Task: estimate the hybrid DFT (HSE06) result for Tl3CrU3S8 (thallium chromium uranium sulfide) in R-3m.
Answer: computed band gap 0.00 eV

Q: What does r2SCAN+rVV10 shifted to the HSE06 gap give for KLiPuSe3 (potassium lithium plutonium selenide) in Cmcm?
A: The refractive index at 589 nm (along a) is 2.50, the refractive index at 589 nm (along b) is 2.55 and the refractive index at 589 nm (along c) is 2.29.

Task: estimate the DFT (r2SCAN) result for K2Zr(PO4)2 in P-3.
Answer: hole mass (in the ab plane) 10 m_e and hole mass (along c) 12 m_e

Task: estimate the r2SCAN+U result for Cu2Fe3PdO8 (copper iron palladium oxide) in R-3m.
Answer: net moment 1.00 μB/atom